First-principles data

One impact of a neutral 50 eV Ar atom on H-terminated Si(111) with 5.2 H per nm² replaced by F (incident along the normal, on a line that passes 1.28 Å from F 1.6 Å above the top and 1.25 Å from Si 0.1 Å below the top, slab at 0 K) was studied in PBEsol on r2SCAN geometries (remark: not checked against measurements; a longer run might end differently; one trajectory, not a mean), where its lasting energy change (of the relaxed slab holding the Ar and whatever left it, at rest, over the untouched slab and the free projectile) equals 10.10 eV. Within PBEsol on r2SCAN geometries, one impact of a neutral 50 eV Ar atom on α-quartz SiO2(0001) with 9.7 geminal silanols per nm², after adding 5.6 HF per nm² (incident along the normal, aimed at a point 0.1 Å from the highest Si atom, on a line that passes 0.63 Å from O 3.1 Å above the top and 0.63 Å from H 2.6 Å above the top, slab at 0 K) (remark: not checked against measurements; a longer run might end differently; one trajectory, not a mean) is found to have a lasting energy change (of the relaxed slab and whatever left it, at rest, over the untouched slab and the free projectile) of 2.18 eV. One impact of a neutral 25 eV O atom on structurally reorganized variant of NH2- and NH-bearing amorphous Si3N4 (incident along the normal, on a line that passes 1.12 Å from N 4.2 Å below the top and 0.41 Å from Si 5.2 Å below the top, slab at 0 K) was studied in RPBE on r2SCAN geometries (remark: not checked against measurements; one trajectory, not a mean; a learned potential made the glass), where its lasting energy change (of the relaxed slab holding the O and whatever left it, at rest, over the untouched slab and the free projectile) equals -1.38 eV. One impact of a neutral 50 eV Ar atom on bare non-crystalline Al2O3 (incident along the normal, on a line that passes 0.79 Å from O 0.6 Å below the top and 0.88 Å from Al 1.2 Å below the top, slab at 0 K) was studied in PBEsol on r2SCAN geometries (remark: not checked against measurements; one trajectory, not a mean; a learned potential made the glass), where its lasting energy change (of the relaxed slab and whatever left it, at rest, over the untouched slab and the free projectile) equals 1.31 eV. Within PBEsol on r2SCAN geometries, one impact of a neutral 5 eV O atom on monolayer of MoS2 (incident along the normal, aimed at a point 0.1 Å from the highest Mo atom, on a line that passes 1.77 Å from S at the top and 1.80 Å from S at the top, slab at 0 K) (remark: not checked against measurements; one trajectory, not a mean) is found to have a lasting energy change (of the relaxed slab holding the O and whatever left it, at rest, over the untouched slab and the free projectile) of -3.99 eV.